Simulation summary

We ran DFT-r2SCAN on W₂Ta₂Ge₃Si₅ (Pm) (+3.6% uniaxial strain along [001], other dimensions held) and found that its mean NN distance is 2.671 Å, its shortest Ge nearest-neighbour distance is 2.683 Å and its maximum first-shell bond length around germanium is 2.856 Å.
When NbWHf2O8 (Pm) (on the lattice of NbWTi2O8) is calculated with DFT-PBEsol, the mean NN distance is 1.971 Å and the mean bond length between the Hf site and its 6 nearest neighbours is 2.012 Å.
When ordered Hf₀.₅Zr₀.₅N (P6̄m2) (on the lattice of HfTiN2) is calculated with DFT-PBE, the mean NN distance is 2.199 Å and the mean bond length between the Zr site and its 6 nearest neighbours is 2.215 Å.
We ran DFT-PBEsol on full-Heusler InCo₂Fe (+2% uniaxial strain along [111], other dimensions held) and found that its mean NN distance is 2.550 Å, its shortest In nearest-neighbour distance is 2.559 Å and its maximum first-shell bond length around indium is 2.580 Å.
When ordered Mg₀.₈₇₅Zn₀.₁₂₅O (P2/m) (+1.2% shear strain between [100] and [010]) is calculated with DFT-r2SCAN, the mean NN distance is 2.091 Å, the shortest Zn nearest-neighbour distance is 2.123 Å and the maximum first-shell bond length around zinc is 2.141 Å.
We ran DFT-PBEsol on Al₂GaScN₄ (P4̄2m) (+0.75% shear strain between [001] and [100]) and found that its mean NN distance is 1.936 Å, its shortest Sc nearest-neighbour distance is 2.050 Å and its maximum first-shell bond length around scandium is 2.054 Å.
When NiCo₂Fe₃ (P3̄m1) (on the lattice of Fe3Co2Pd) is calculated with DFT-PBEsol, the mean NN distance is 2.478 Å and the mean bond length between the Ni site and its 14 nearest neighbours is 2.657 Å.
We ran DFT-r2SCAN on Sn₂LaKO₆ (P4/mmm) (+2.4% biaxial strain in the (001) plane, other dimensions held) and found that its mean NN distance is 2.218 Å, its shortest Sn nearest-neighbour distance is 2.021 Å and its maximum first-shell bond length around tin is 2.096 Å.
When ZrMoCS (P-6m2) (on the lattice of TiMoCS) is calculated with DFT-PBE, the mean NN distance is 2.244 Å and the mean bond length between the Zr site and its 3 nearest neighbours is 2.227 Å.
When ordered SrS₀.₂₅Se₀.₇₅ (R3̄m) (+1% uniaxial strain along [11-20], other dimensions held) is calculated with DFT-PBE, the mean NN distance is 3.111 Å, the shortest Sr nearest-neighbour distance is 3.067 Å and the maximum first-shell bond length around strontium is 3.153 Å.
When a sheet of Pb2SSe (+0.75% biaxial strain in its plane) is calculated with DFT-PBEsol, the mean NN distance is 2.721 Å, the thickness d from the bottommost to the topmost atom is 2.773 Å and the shortest Pb nearest-neighbour distance is 2.666 Å.
When Ru₂CrLi (Fm3̄m) (+1% biaxial strain in the (001) plane, other dimensions held) is calculated with DFT-PBE, the mean NN distance is 2.539 Å, the shortest Cr nearest-neighbour distance is 2.539 Å and the maximum first-shell bond length around chromium is 2.539 Å.
When a 2D form of WNbS₄ is calculated with DFT-PBE, the mean NN distance is 2.432 Å, the thickness d from the bottommost to the topmost atom is 3.142 Å, the unit cell dimension a is 3.276 Å, the b lattice parameter is 5.687 Å and the mean bond length between the W site and its 6 nearest neighbours is 2.430 Å.
We ran DFT-r2SCAN on a sheet of InGe2SbS5 (+1.2% biaxial strain in its plane) and found that its mean NN distance is 2.659 Å, its thickness d from the bottommost to the topmost atom is 12.31 Å, its shortest S nearest-neighbour distance is 2.534 Å and its maximum first-shell bond length around sulfur is 2.903 Å.
We ran DFT-PBEsol on a 2D form of SnHfS₂Se₂ (on the lattice of HfTiS2Se2) and found that its mean NN distance is 2.538 Å, its thickness d from the bottommost to the topmost atom is 3.247 Å and its mean bond length between the Sn site and its 6 nearest neighbours is 2.611 Å.
We ran DFT-PBEsol on CPb₃ (Pm) (-3.6% uniaxial strain along [100], other dimensions held) and found that its mean NN distance is 2.470 Å, its shortest C nearest-neighbour distance is 1.286 Å and its maximum first-shell bond length around carbon is 2.281 Å.
When cubic silver oxide (Pn3̄m) (+1.6% biaxial strain in the (110) plane, other dimensions held) is calculated with DFT-PBEsol, the mean NN distance is 2.058 Å, the shortest Ag nearest-neighbour distance is 2.058 Å and the maximum first-shell bond length around silver is 2.059 Å.
When PdPt₂CoSi₄ (Pm) (+2% biaxial strain in the (100) plane, other dimensions held) is calculated with DFT-PBE, the mean NN distance is 2.397 Å, the shortest Pt nearest-neighbour distance is 2.427 Å and the maximum first-shell bond length around platinum is 3.019 Å.
We ran DFT-PBEsol on ZrNb₃O₈ (I4̄2m) (remark: doubtful: the cell's symmetry or starting geometry may have kept it from a lower structure) and found that its mean NN distance is 2.013 Å, its shortest Nb nearest-neighbour distance is 1.945 Å and its maximum first-shell bond length around niobium is 2.044 Å.
We ran DFT-PBE on RbTlBi2O4 (C2) (+2% uniaxial strain along [100], other dimensions held) and found that its mean NN distance is 2.277 Å and its shortest O nearest-neighbour distance is 2.114 Å.
When Nb₂TiWO₈ (Pm) (+1% uniaxial strain along [001], other dimensions held) is calculated with DFT-PBEsol, the mean NN distance is 1.987 Å, the shortest W nearest-neighbour distance is 1.957 Å and the maximum first-shell bond length around tungsten is 2.051 Å.
We ran DFT-PBEsol on SnCdSTe (P3m1) (on the lattice of CdHgSTe) and found that its mean NN distance is 2.687 Å and its mean bond length between the Sn site and its 4 nearest neighbours is 2.916 Å.
When GeSi₂O₆ (C222) (+1.6% uniaxial strain along [001], other dimensions held) is calculated with DFT-PBE, the mean NN distance is 1.643 Å, the shortest O nearest-neighbour distance is 1.627 Å and the maximum first-shell bond length around oxygen is 1.750 Å.
We ran rVV10 on ScGe₂SbTe₅ (P3m1) (+1.5% shear strain between [1-100] and [0001]) and found that its mean NN distance is 2.950 Å, its shortest Sb nearest-neighbour distance is 2.995 Å and its maximum first-shell bond length around antimony is 3.367 Å.
When Ni₂CoSi₆ (P3̄m1) (+6.75% shear strain between [1-100] and [0001]) is calculated with DFT-PBE, the mean NN distance is 2.311 Å, the shortest Co nearest-neighbour distance is 2.302 Å and the maximum first-shell bond length around cobalt is 2.348 Å.
When NaGdO2 (I41/amd) (+3% biaxial strain in the (001) plane, other dimensions held) is calculated with DFT-PBE, the mean NN distance is 2.356 Å, the shortest O nearest-neighbour distance is 2.331 Å and the maximum first-shell bond length around oxygen is 2.431 Å.
When Sn₂Si₆C₅Ge₃ (P3m1) (+4.5% shear strain between [1-100] and [0001]) is calculated with rev-vdW-DF2, the mean NN distance is 2.064 Å, the shortest Si nearest-neighbour distance is 1.899 Å and the maximum first-shell bond length around silicon is 2.435 Å.
We ran DFT-PBEsol on GaScYN₃ (Cmmm) (on the lattice of YScInN3) and found that its mean NN distance is 2.196 Å and its mean bond length between the Ga site and its 6 nearest neighbours is 2.291 Å.
When a 2D form of Hf₄S₃Te₃Se₂ (-2% biaxial strain in its plane) is calculated with DFT-PBE, the mean NN distance is 2.640 Å, the thickness d from the bottommost to the topmost atom is 4.029 Å, the shortest Te nearest-neighbour distance is 2.871 Å and the maximum first-shell bond length around tellurium is 2.913 Å.
When Pb₂Li₇ (Cmmm) (+1.5% uniaxial strain along [100], other dimensions held) is calculated with DFT-r2SCAN, the mean NN distance is 2.792 Å, the shortest Li nearest-neighbour distance is 2.736 Å and the maximum first-shell bond length around lithium is 3.539 Å.
We ran DFT-PBEsol on ZnPd₂Ti (P4/mmm) (+3% biaxial strain in the (001) plane, other dimensions held) and found that its mean NN distance is 2.732 Å, its shortest Zn nearest-neighbour distance is 2.735 Å and its maximum first-shell bond length around zinc is 2.808 Å.
When ordered Cd₀.₅Zn₀.₅Te (R3m) (+1.2% shear strain between [1-100] and [0001]) is calculated with DFT-PBEsol, the mean NN distance is 2.678 Å, the shortest Te nearest-neighbour distance is 2.630 Å and the maximum first-shell bond length around tellurium is 2.800 Å.